Computed values

We ran r2SCAN ΔSCF on Ge on C's site next to N on C's site in C (Fd-3m) (charge +1, atom: Ge with 3 C at 1.76 Å and 1 N at 1.79 Å, part of the defect) (remark: such values missed their lab check; one k-point can split like atoms by about 0.3 eV) and found that its Ge 2p XPS chemical shift vs. Ge on the C site (q = 0) is 1.75 eV, its initial-state component of the Ge 2p XPS chemical shift, referenced to germanium substituting for carbon in the 0 charge state is 1.63 eV and its final-state screening term in ΔE$_B$(Ge 2p) relative to Ge_C(q = 0) is 0.12 eV.

When Cd on Ga's site next to Ge on Ga's site in wurtzite GaN (P63mc) (charge 0, atom: Ge with 4 N at 1.83 to 1.90 Å, part of the defect) is calculated with HSE06 ΔSCF on r2SCAN geometries (remark: such values missed their lab check), the Ge 2p XPS chemical shift vs. Ge on the Ga site (q = +1) is -0.53 eV.

When a Ge–Hf defect pair (Ge$_\text{Si}$–Hf$_\text{Si}$) in β-silicon nitride (charge -2, atom: Ge with 3 N at 1.93 to 2.06 Å, part of the defect) is calculated with HSE06 ΔSCF on r2SCAN geometries (remark: such values missed their lab check), the Ge 2p XPS chemical shift vs. Ge on the Si site (q = 0) is -2.46 eV.

We ran HSE06 ΔSCF on r2SCAN geometries on a Ge–vacancy defect pair (Ge$_\text{Y}$–v$_\text{O}$) in cubic yttrium oxide (charge -3, on the Y site with 6 O at 2.25 to 2.33 Å, atom: Ge with 1 O at 1.94 Å and 2 Y at 2.81 to 2.88 Å, part of the defect) (remark: such values missed their lab check) and found that its Ge 2p XPS chemical shift vs. Ge on the Y site (q = +1) is -5.00 eV.

We ran HSE06 ΔSCF on r2SCAN geometries on a Ca–Ge defect pair (Ca$_\text{Ga}$–Ge$_\text{Ga}$) in β-gallium oxide (charge 0, on the Ga site with 6 O at 1.94 to 2.07 Å and the Ga site with 4 O at 1.84 to 1.87 Å, atom: Ge with 4 O at 1.73 to 1.78 Å, part of the defect) (remark: such values missed their lab check) and found that its Ge 2p XPS chemical shift vs. Ge on the Ga site (q = +1) is -0.43 eV.

When a Ge atom (bonded to 3 Si at 2.38 to 2.40 Å and 1 Ge at 2.43 Å; 3.8 Å from the defect's centre; 0.7 Å into the Si0.5Ge0.5 from the interface) at a Ge vacancy (charge 0; 3.5 Å into the Si0.5Ge0.5 from the interface) in a stack of pseudomorphic Si0.5Ge0.5 on Si(001) is calculated with HSE06 ΔSCF (remark: atoms' shifts narrowly missed their lab check; one small model of the interface), the shift in the germanium 2p core-electron binding energy from its mean inside the pristine Si$_{0.5}$Ge$_{0.5}$ is -0.11 eV.

We ran r2SCAN ΔSCF on HSE06 geometries on a Ge atom (bonded to 2 Si at 2.45 to 2.46 Å and 1 Ge at 2.53 Å; 0.0 Å from the defect's centre; 0.7 Å into the Si0.5Ge0.5 from the interface) at a Ge dangling bond (backed by two Si and one Ge) (charge -1; 0.7 Å into the Si0.5Ge0.5 from the interface) in a stack of SiO$_2$ on the (001) surface of relaxed Si$_{0.5}$Ge$_{0.5}$ (remark: atoms' shifts narrowly missed their lab check; one small model of the interface; the alloy is an ordered stand-in) and found that its shift in the germanium 2p core-electron binding energy from its mean inside the pristine Si$_{0.5}$Ge$_{0.5}$ is -1.18 eV.

When an As–Sn defect pair (As$_\text{Ge}$–Sn$_\text{Ge}$) in diamond-cubic germanium (Fd$\bar{3}$m) (at the measured lattice, charge +1, atom: Ge with 3 Ge at 2.45 to 2.46 Å and 1 As at 2.48 Å, 2.5 Å from the defect) is calculated with r2SCAN ΔSCF (remark: such values missed their lab check; one k-point can split like atoms by about 0.3 eV), the E$_B$(Ge 2p) − E$_B$(Ge 2p, perfect crystal) is 0.54 eV, the initial-state contribution to the Ge 2p core-level shift relative to the perfect crystal is 0.53 eV and the screening contribution to the Ge 2p binding-energy shift with respect to the pristine crystal is 0.01 eV.